| formula | symmetry | system | method | remark | result |
|---|---|---|---|---|---|
| MgBeS2 | I-42d | Li on Mg's site | r2SCAN with HSE06 band edges | - | PL FWHM (300 K, electron capture, initial charge 0) 0.50 eV |
| Cd₂Na₁₄O₉ | P3̄, #147 | Na_Cd | r2SCAN with HSE06 band edges | further charges may be stable | PL FWHM (300 K, electron capture, initial charge 0) 0.50 eV |
| rock-salt rubidium hydride | Fm3̄m, #225 | V_H | r2SCAN+rVV10 with HSE06 band edges | - | PL FWHM (300 K, hole capture, initial charge 0) 0.54 eV |
| SnHfO₄ | Cmmm, #65 | Hfᵢ | r2SCAN with HSE06 band edges | further charges may be stable | PL FWHM (300 K, hole capture, initial charge +2) 0.69 eV |